Simulation summary

| Formula | Space group | Theory | Remark | Result |
|---|---|---|---|---|
| TiCo2Be | Fm-3m | PBEsol | doubtful | electronic density of states near the Fermi level (within about 0.2 eV) 0.174 states/eV per atom |
| MnSi | Pm-3m | LDA | - | electronic density of states near the Fermi level (within about 0.2 eV) 0.951 states/eV per atom; mean carrier speed at the Fermi energy 4.072 10⁵ m/s |